First-principles data

At the DFT-PBEsol level, scandium niobate (ScNbO$_4$) [I$\bar{4}$m2] (remark: doubtful) shows a mean electron effective mass of 0.46 m_e.

At the PBEsol+D3(BJ) level, ordered CdTe$_{0.25}$S$_{0.75}$ [P$\bar{4}$3m] shows a mean electron effective mass of 0.10 m_e.